First-principles data

When CdHg3Mg4S2Se6 (Cm) is calculated with DFT (r2SCAN), the hole mass (harmonic mean over directions) is 0.273 m_e.
When cubic SrGeCl₆ (Fm3̄m) is calculated with DFT-PBEsol (remark: doubtful), the hole mass (harmonic mean over directions) is 2.120 m_e.
When triclinic C₁₄H₁₄Cl₂ZnN₂O (P1̄) (on the lattice of C14H14Cl2HgN2O) is calculated with rVV10 (remark: doubtful), the hole mass (harmonic mean over directions) is 2.264 m_e.
When orthorhombic ZnCaO₂ (Pmmn) (+1.2% biaxial strain in the (001) plane) is calculated with vdW-DF2 (remark: doubtful), the hole mass (harmonic mean over directions) is 0.887 m_e.